Calculated properties

1. Na4BaCl6 in Cmcm, #63: r2SCAN+rVV10 shifted to the HSE06 gap onset of direct absorption at 1 per μm 6.66 eV, computed onset above band gap 0.33 eV, onset of direct absorption at 10 per μm 7.13 eV, direct absorption at 589 nm 0.00 per μm, efficiency of an ideal solar cell 0.5 μm thick by direct absorption 0.0 %
2. ErWB4 in Pbam, #55: r2SCAN field gradient Vzz (W) -9.86 ×10²¹ V/m², field gradient's asymmetry (W) 0.02
3. Y2VO5 in C2/c, #15: r2SCAN+U bulk over shear modulus 1.92, longitudinal sound speed 5.96 km/s, transverse sound speed 3.30 km/s, mean sound speed 3.68 km/s, Debye temperature 454 K, minimum lattice thermal conductivity 1.2 W/(m K)
4. Fr2USe3 in Cmcm, #63: HSE06 computed least direct gap 2.66 eV
5. Cs2RuO3 in P-62c: r2SCAN+rVV10 mean Bader charge (Cs) 0.86 e, mean Bader charge (Ru) 1.34 e, mean Bader charge (O) -1.02 e
6. UAs2O6 in C2/m, #12: r2SCAN+rVV10 energy above hull 23 meV/atom, cohesive energy 5.41 eV/atom, density 6.55 g/cm³, formation energy with spin-orbit coupling -2.169 eV/atom
7. Li2MgSnCl6 in R3: r2SCAN nearest neighbours (Li–Cl) 2.46 Å, nearest neighbours (Mg–Cl) 2.52 Å, nearest neighbours (Sn–Cl) 2.80 Å
8. Rh3Sb2As2 in P21/c, #14: r2SCAN states at the Fermi level per eV per atom of its element (Rh 4d) 0.60, states at the Fermi level per eV per atom of its element (Sb 5s) 0.084, states at the Fermi level per eV per atom of its element (Sb 5p) 0.38, states at the Fermi level per eV per atom of its element (As 4s) 0.055, states at the Fermi level per eV per atom of its element (As 4p) 0.41
9. NaAgSrI4 in Imma: r2SCAN+rVV10 energy above hull 31 meV/atom, cohesive energy 3.02 eV/atom, density 4.44 g/cm³, formation energy with spin-orbit coupling -1.283 eV/atom
10. Y8C3NS4 in R-3m, #166: r2SCAN mean Bader charge (Y) 1.86 e, mean Bader charge (C) -2.30 e, mean Bader charge (N) -2.00 e, mean Bader charge (S) -1.50 e
11. SmCrS3 in Pnma, #62: r2SCAN hole mass (along b) 0.35 m_e, hole mass (along a) 0.49 m_e, hole mass (along c) 2.5 m_e
12. Bi3In5S12 in C2/m, #12: r2SCAN shear modulus 22.9 GPa, Young's modulus 58.8 GPa, Poisson ratio 0.28, density 5.60 g/cm³, hydrostatic bulk modulus 43.5 GPa, universal anisotropy index 0.68
13. KDyMo2O8 in Pbcn, #60: r2SCAN quadrupole coupling size (Mo) 4.62 MHz, highest NQR line (Mo) 1.34 MHz
14. VPd14Al in P4/mmm, #123: r2SCAN mean spins with what they induce (V) 1.1 μB
15. LaPt2SbAs in P4/nmm, #129: r2SCAN mean interband ε2 from 800 to 2500 nm 30
16. CaRu2GaC in Cmcm, #63: r2SCAN field gradient Vzz (C) -3.30 ×10²¹ V/m², field gradient's asymmetry (C) 0.27